First-principles data

- amorphous InGaZnO₄ cooled from the melt at 3 K/ps, metal with a share of the trapped electrons at an O vacancy (charge 0): HSE06 on r2SCAN geometries (remark: such values missed their lab check; a learned potential made the glass; some sites may ionize in a larger cell; some sites include a lasting rearrangement of the glass) size of the quadrupole coupling C_Q of ⁶⁷Zn (mean over 11 sites where that is Zn) 16.9 MHz, size of the quadrupole coupling C_Q of ⁶⁷Zn (lowest of 11 sites where that is Zn) 11.0 MHz, size of the quadrupole coupling C_Q of ⁶⁷Zn (highest of 11 sites where that is Zn) 24.1 MHz, scatter (1σ) of the size of the quadrupole coupling C_Q of ⁶⁷Zn (over 11 sites where that is Zn) 4.4 MHz